crystal, case, method, remark, electric quadrupole coupling constant C_Q of the O-17 nucleus [MHz]
amorphous InGaZnO4 (cooled at 270 K/ps), "O atom (bonded to 1 In and 3 Zn at 1.97 to 2.11 Å), defect-free, quenched sample 6", HSE06 on r2SCAN geometries, such values missed their lab check; a learned potential made the glass, 1.60